At the SevenNet-0 (machine-learned potential) level, Pt5Au3 [R-3m] shows an elastic constant C44 of 21.26 GPa, a Poisson's ratio (Hill average) of 0.431, a longitudinal speed of sound in a polycrystal of 3.474 km/s, a transverse speed of sound in a polycrystal of 1.211 km/s and an elastic Debye temperature of 160.8 K.